First-principles data

Calculations on monoclinic Bi15NiTi15SbO56 in C2 with r2SCAN yield a volume of 12.9 Å³ per atom. Calculations on orthorhombic SiAs2O5 in Cmc21 with HSEsol yield a volume of 16.6 Å³ per atom.